Relaxed structures from a DFT study of the aqueous cleavage of the Hf-O bond of Hf(OH)3-OHf(OH)3 (a cluster model of HfO2) by H3PO4; 4 further explicit waters

They can include metastable forms and fragments. Learned potentials proposed many of the starting structures.

The products' complex (17 H, 2 Hf, 15 O and 1 P atoms, singlet), relaxed in B3LYP-D4 in a continuum of water:
35
pbc="F F F"
O -0.712 -0.403 -4.408
Hf -1.301 -1.148 -2.643
O -1.844 0.987 -2.054
O -3.168 -1.627 -3.182
O -1.739 -1.341 -0.449
Hf 0.462 1.561 1.106
O -1.487 1.172 0.54
O 2.594 1.662 1.972
O 0.268 3.417 1.747
O -0.089 -2.751 1.008
P 0.866 -1.837 1.736
O 0.585 -1.577 3.202
O 2.308 -2.559 1.594
O 0.998 -0.477 0.978
O 1.147 1.901 -0.778
O -0.072 0.917 3.227
O -0.536 -3.006 -2.625
O 0.745 -0.512 -1.817
H 0.082 0.094 -4.643
H -1.405 1.689 -2.559
H -3.832 -2.156 -2.72
H -2.231 1.539 1.039
H 2.795 2.349 2.628
H 0.888 0.467 -1.697
H 0.349 4.072 2.449
H 0.362 -3.245 -2.359
H 3.01 -2.122 2.104
H -1.73 1.21 -1.079
H -1.126 -1.948 0.078
H 0.172 -0.057 3.377
H 0.288 1.431 3.965
H 1.207 2.77 -1.197
H 0.897 -0.827 -0.9
H -1.732 -0.482 0.049
H 2.98 0.837 2.311

An intermediate (17 H, 2 Hf, 15 O and 1 P atoms, singlet), relaxed in B3LYP-D4 in a continuum of water:
35
pbc="F F F"
O -1.005 -4.535 0.863
Hf -0.155 -2.753 0.573
O -1.73 -1.806 1.996
O 1.174 -2.146 2.037
O -0.988 -1.48 -0.687
Hf -1.2 0.489 -0.859
O -2.96 0.615 -1.806
O 0.013 0.312 -2.745
O -1.047 2.714 -1.239
O 0.139 1.376 2.46
P 1.317 1.314 1.395
O 2.087 2.596 1.364
O 2.282 0.16 1.866
O 0.678 0.915 0.06
O -1.946 0.688 1.099
O 0.901 4.274 -0.403
O 1.35 -3.212 -0.733
O 2.005 -1.367 -2.557
H -1.858 -4.856 0.539
H -1.893 -0.845 1.757
H 0.914 -2.223 2.968
H -3.519 1.346 -2.095
H 0.33 1.13 -3.158
H -0.299 3.323 -0.949
H -1.694 3.235 -1.735
H 2.058 -3.843 -0.54
H 1.842 -0.77 1.925
H -1.577 -1.838 2.952
H -0.758 1.145 2.035
H 1.536 4.481 -1.106
H 1.4 3.708 0.245
H -2.782 1.149 1.255
H 2.793 -0.913 -2.221
H 1.79 -2.06 -1.868
H 0.803 -0.322 -2.691

An intermediate (17 H, 2 Hf, 15 O and 1 P atoms, singlet), relaxed in B3LYP-D4 in a continuum of water:
35
pbc="F F F"
O 2.819 0.263 0.38
Hf -1.449 1.195 0.728
O -2.171 3.041 0.431
O -0.879 -0.608 1.893
O 0.109 1.209 -0.462
Hf 1.583 0.139 -1.245
O 2.437 1.534 -2.435
O 0.284 -0.307 -3.113
O 3.128 -1.274 -2.294
O 0.835 -1.753 -0.775
P -0.412 -2.69 -0.823
O -1.024 -2.782 0.568
O -0.107 -3.992 -1.504
O -1.47 -1.901 -1.776
O -3.142 1.072 2.34
O 1.595 0.19 2.725
O -2.626 0.053 -0.493
O -0.255 2.073 2.477
H 3.765 0.066 0.345
H -0.484 -0.872 -2.844
H 0.026 -0.558 2.284
H 2.704 1.472 -3.361
H -0.077 0.458 -3.587
H 3.56 -0.992 -3.116
H 2.875 -2.203 -2.421
H -1.956 -1.16 -1.282
H -0.94 -1.496 1.376
H -2.754 3.58 0.981
H -3.997 1.489 2.15
H 2.152 0.194 1.89
H 2.18 -0.039 3.462
H -3.342 0.204 2.726
H 0.55 1.527 2.697
H -3.555 -0.12 -0.286
H 0.039 2.99 2.363

An intermediate (17 H, 2 Hf, 15 O and 1 P atoms, singlet), relaxed in B3LYP-D4 in a continuum of water:
35
pbc="F F F"
O 2.221 -1.387 -3.748
Hf 1.124 -0.467 -2.371
O 1.14 1.57 -2.665
O -0.754 -0.595 -3.213
O 0.321 -1.752 -0.855
Hf -0.244 -1.285 1.173
O -2.227 -1.399 0.746
O 2.624 -0.114 -0.955
O 1.979 -0.894 1.375
O 0.686 2.809 -0.45
P -0.514 2.225 0.396
O -1.797 2.303 -0.515
O -0.674 3.077 1.616
O -0.236 0.744 0.676
O -0.02 -3.097 1.88
O -0.451 -0.563 3.236
O -0.447 1.901 3.984
O -2.679 0.117 -1.458
H 1.872 -1.701 -4.595
H 0.554 1.933 -3.347
H -0.961 -0.138 -4.042
H -2.738 -2.214 0.852
H 3.113 0.721 -0.951
H 2.525 -1.649 1.641
H 0.864 2.334 -1.34
H -2.582 -0.499 -0.686
H 0.183 -3.911 2.347
H 0.407 2.158 4.363
H -1.998 -0.183 -2.119
H 2.34 -0.563 0.467
H -0.433 0.405 3.557
H -0.397 -1.152 4.003
H -0.143 -2.532 -1.203
H -2.146 1.408 -0.91
H -0.51 2.389 3.113

An intermediate (17 H, 2 Hf, 15 O and 1 P atoms, singlet), relaxed in B3LYP-D4 in a continuum of water:
35
pbc="F F F"
O 4.011 0.607 0.255
Hf 2.047 0.575 -0.099
O 1.829 2.399 -1.026
O 1.707 -1.547 0.682
O -0.054 0.816 0.247
Hf -1.779 0.706 -1.061
O -0.547 -0.937 -2.077
O -2.781 2.112 -0.047
O -3.028 0.639 -2.623
O -0.598 -2.625 0.003
P -1.813 -2.146 0.791
O -2.955 -3.287 0.725
O -1.59 -1.905 2.258
O -2.427 -0.907 0.07
O -0.467 0.382 2.948
O 2.054 -0.404 -1.888
O 1.98 1.024 2.138
O -0.468 2.102 -2.197
H 4.556 0.871 1.006
H 2.566 2.773 -1.531
H 0.83 -1.981 0.429
H -0.551 -1.704 -1.44
H -2.649 2.378 0.873
H -2.982 0.257 -3.509
H 2.725 0.733 2.685
H 0.462 2.298 -1.834
H 1.141 0.783 2.617
H -0.343 0.766 1.185
H -0.412 2.039 -3.163
H 0.425 -0.718 -2.158
H 2.476 -1.271 -1.974
H 1.794 -1.659 1.641
H -0.913 -0.495 2.758
H -1.075 0.901 3.494
H -3.171 -3.574 -0.178

An intermediate (17 H, 2 Hf, 15 O and 1 P atoms, singlet), relaxed in B3LYP-D4 in a continuum of water:
35
pbc="F F F"
O 0.268 -2.435 0.948
Hf -0.96 -1.404 2.2
O -2.741 -0.754 1.409
O -1.625 -2.864 3.301
O -0.245 0.355 0.835
Hf -0.502 0.617 -1.533
O -1.426 2.372 -1.079
O 0.297 -1.449 -1.461
O -2.403 -0.431 -1.103
O 3.763 0.372 -1.115
P 2.686 1.171 -0.438
O 2.243 0.697 0.938
O 3.286 2.665 -0.309
O 1.416 1.312 -1.342
O -0.69 0.586 -3.456
O 2.755 -1.746 -2.425
O -0.1 -0.328 3.665
O -1.355 2.619 1.572
H 0.357 -3.396 1.028
H -3.564 -1.185 1.681
H -1.972 -3.581 3.837
H -2.184 2.71 -1.578
H 1.206 -1.58 -1.862
H -1.461 2.744 0.59
H -2.54 -1.282 -1.551
H 0.421 0.463 3.469
H 2.711 3.273 0.185
H -2.62 -0.578 -0.11
H 0.791 0.465 0.955
H 3.192 -0.962 -1.992
H 2.806 -1.575 -3.378
H -0.771 0.529 -4.412
H -0.718 3.294 1.853
H -0.63 1.2 1.235
H 0.308 -1.894 -0.555

An intermediate (17 H, 2 Hf, 15 O and 1 P atoms, singlet), relaxed in B3LYP-D4 in a continuum of water:
35
pbc="F F F"
O 0.118 -2.36 2.814
Hf 1.34 -1.755 1.369
O 1.836 0.14 2.478
O 0.624 -2.819 -0.187
O -0.647 -0.141 0.881
Hf -0.595 2.064 -0.083
O -2.535 1.334 -1.022
O 1.29 1.992 0.788
O -0.502 3.893 -0.869
O -1.603 -0.568 -2.654
P -0.158 -0.112 -2.735
O 0.907 -1.147 -2.436
O 0.02 0.402 -4.256
O 0.055 1.133 -1.831
O -1.723 2.51 1.515
O -2.028 -1.966 -0.355
O 2.987 -2.766 1.816
O 2.2 -0.421 -0.231
H -0.783 -2.118 3.062
H 1.631 0.979 1.937
H 0.683 -2.441 -1.092
H -3.263 1.059 -0.443
H 1.42 0.244 3.349
H 2.038 0.541 -0.077
H -0.839 4.697 -0.45
H 3.337 -2.981 2.692
H 0.935 0.641 -4.481
H -2.373 0.592 -1.675
H -1.034 -0.023 1.765
H -1.223 -2.528 -0.287
H -1.961 -1.571 -1.259
H -2.521 2.13 1.902
H 1.8 -0.635 -1.128
H -1.28 -0.783 0.405
H 1.847 2.784 0.778

The products' complex (17 H, 2 Hf, 15 O and 1 P atoms, singlet), relaxed in B3LYP-D4 in a continuum of water:
35
pbc="F F F"
O -0.186 -0.947 -4.377
Hf -1.178 -1.057 -2.641
O -1.096 1.171 -2.281
O -3.025 -0.757 -3.365
O -1.793 -1.082 -0.498
Hf 0.261 1.603 1.355
O -1.669 1.074 1.063
O 2.551 1.842 1.619
O 0.065 3.399 2.214
O -0.353 -2.607 1.089
P 0.786 -1.816 1.687
O 0.813 -1.666 3.19
O 2.182 -2.543 1.312
O 0.86 -0.406 1.005
O 0.532 2.225 -0.569
O 0.349 0.851 3.493
O -1.123 -3.057 -2.43
O 0.884 -0.837 -1.66
H 0.749 -1.007 -4.61
H -1.937 1.646 -2.199
H -3.867 -1.014 -2.966
H -2.446 1.625 1.229
H 2.882 2.517 2.234
H 1.53 -0.263 -2.101
H 0.106 3.674 3.139
H -1.379 -3.549 -1.637
H 2.231 -2.826 0.383
H 1.363 2.562 -0.931
H -1.288 -1.723 0.093
H 0.913 1.312 4.132
H 0.569 -0.139 3.536
H -0.444 1.597 -1.627
H 0.911 -0.61 -0.692
H -1.827 -0.231 0.028
H 3.072 1.039 1.785

The products' complex (17 H, 2 Hf, 15 O and 1 P atoms, singlet), relaxed in B3LYP-D4 in a continuum of water:
35
pbc="F F F"
O -0.152 -0.941 -4.331
Hf -1.204 -1.041 -2.618
O -1.154 1.185 -2.248
O -3.032 -0.645 -3.359
O -1.787 -1.092 -0.466
Hf 0.267 1.612 1.368
O -1.66 1.053 1.109
O 2.557 1.87 1.597
O 0.062 3.412 2.218
O -0.309 -2.607 1.098
P 0.816 -1.802 1.705
O 0.826 -1.647 3.207
O 2.224 -2.515 1.347
O 0.88 -0.393 1.018
O 0.5 2.231 -0.562
O 0.388 0.874 3.509
O -1.251 -3.041 -2.475
O 0.857 -0.843 -1.639
H 0.797 -1.077 -4.453
H -1.999 1.647 -2.136
H -3.712 -1.313 -3.523
H -2.44 1.599 1.279
H 2.892 2.558 2.195
H 1.533 -0.316 -2.091
H 0.109 3.681 3.145
H -1.588 -3.554 -1.728
H 2.286 -2.802 0.421
H 1.313 2.592 -0.941
H -1.267 -1.731 0.114
H 0.973 1.333 4.131
H 0.599 -0.118 3.551
H -0.492 1.61 -1.602
H 0.902 -0.608 -0.673
H -1.819 -0.245 0.066
H 3.086 1.074 1.769

The reactants' complex (17 H, 2 Hf, 15 O and 1 P atoms, singlet), relaxed in B3LYP-D4 in a continuum of water:
35
pbc="F F F"
O -1.917 -0.66 2.469
Hf 0.083 -0.197 2.378
O 0.381 -2.102 1.13
O -0.048 1.595 3.278
O -0.077 0.647 0.393
Hf -1.519 1.258 -1.107
O -1.258 -0.944 -1.709
O 2.304 0.045 1.906
O -0.062 1.626 -2.523
O 1.773 -0.059 -3.062
P 2.221 -0.791 -1.736
O 1.219 -1.86 -1.352
O 3.544 -1.58 -2.168
O 2.516 0.236 -0.669
O -1.651 3.133 -0.413
O -2.961 0.406 0.391
O 0.717 -1.257 3.947
O -3.098 1.258 -2.352
H -2.206 -1.582 2.534
H 0.743 -2.027 0.197
H -0.285 2.415 2.822
H 1.434 -1.873 4.14
H 2.891 -0.603 2.323
H 1.03 0.64 -2.888
H -2.615 -0.016 1.254
H -0.35 -1.351 -1.618
H -2.286 3.805 -0.695
H 0.865 -2.822 1.563
H -1.605 -1.209 -2.575
H 4.3 -1.008 -2.384
H 2.518 0.05 0.921
H -3.777 0.889 0.591
H 0.285 2.525 -2.614
H -3.917 0.748 -2.326
H 0.804 0.666 -0.044

The reactants' complex (17 H, 2 Hf, 15 O and 1 P atoms, singlet), relaxed in B3LYP-D4 in a continuum of water:
35
pbc="F F F"
O -0.402 -2.525 1.03
Hf 0.962 -0.9 1.878
O 2.377 -1.52 0.506
O -0.892 -0.251 3.01
O -0.054 0.263 0.386
Hf -1.997 0.414 -0.494
O -0.987 -0.253 -2.431
O 2.067 0.66 2.489
O -3.6 1.08 -1.462
O 1.555 1.968 -0.948
P 2.321 1.123 -1.95
O 3.317 2.046 -2.804
O 3.322 0.164 -1.187
O 1.478 0.385 -2.952
O -1.033 2.349 -1.178
O -2.438 -1.575 -0.31
O 1.302 -2.144 3.406
O -2.588 0.891 1.41
H -1.22 -2.237 0.51
H 2.256 -2.364 0.048
H -1.311 -0.879 3.618
H 0.797 -2.695 4.015
H 2.241 1.448 1.955
H -0.029 2.345 -1.206
H -0.685 -3.216 1.648
H 3.896 2.613 -2.266
H -1.35 2.745 -2.004
H -0.027 0.008 -2.623
H -1.059 -1.197 -2.64
H -1.627 0.192 2.468
H 2.912 -0.498 -0.512
H -2.652 -2.132 -1.072
H -3.942 1.818 -1.978
H -3.518 0.994 1.654
H 0.61 0.88 -0.012
